Calculated properties

In$_2$Ga$_2$AlP$_5$ (Imm2) was studied in DFT (PBEsol), where its calculated smallest direct gap equals 1.375 eV. AlInN$_2$ (P-4m2) (+2% uniaxial deformation along [100]) was studied in r2SCAN+D3(BJ) (remark: without LO-TO splitting), where its top optical phonon equals 642 cm⁻¹. Within DFT (PBEsol), wurtsalt ZnZrN$_2$ ((0001) biaxial strain, ε = +1.5%) is found to have an energy relative to the unstrained cell of 6.794 meV/atom and a mean in-plane stress, positive in tension of 6.314 GPa. Al$_6$SbAs$_5$ (Cm) was studied in DFT (PBEsol) (remark: doubtful: the gap is so narrow that the bands may be crossed or inverted), where its calculated band gap equals 0.02 eV.